Q: What does r2SCAN+rVV10 give for a freestanding (010)-oriented monoclinic Hf0.5Zr0.5O2 (P21/c) thin film with a thickness of 8 cation layers (bare, with alternating planes of hafnium and zirconium) (remark: not checked against measurements)?
A: The polar displacement of the cations relative to the anions in the film's middle (in-plane magnitude) is 0.028 Å and the polar displacement of the cations relative to the anions in the film's middle (out-of-plane magnitude) is 0.005 Å.

Q: What does r2SCAN+rVV10 give for a free-standing HfO2 slab (parent phase: tetragonal P42/nmc, orientation: (001), cation layers: 6) (both surfaces with 2 × (2 F in place of one O) per 25 Å² cell each, indexed to a 3.6 Å × 3.6 Å × 5.2 Å cell) (remark: not checked against measurements; it may have no barrier to the lower form; only metastable)?
A: The polar displacement of the cations relative to the anions in the film's middle (in-plane magnitude) is 0.022 Å and the polar displacement of the cations relative to the anions in the film's middle (out-of-plane magnitude) is 0.000 Å.

Q: What does r2SCAN+rVV10 give for a free-standing ZrO2 slab (parent phase: tetragonal P42/nmc, orientation: (100), cation layers: 8) (indexed in a 3.6 × 3.6 × 5.2 Å basis, double-sided HCl adsorption, 1 per side per 37 Å² cell) (remark: not checked against measurements)?
A: The polar displacement of the cations relative to the anions in the film's middle (in-plane magnitude) is 0.023 Å and the polar displacement of the cations relative to the anions in the film's middle (out-of-plane magnitude) is 0.000 Å.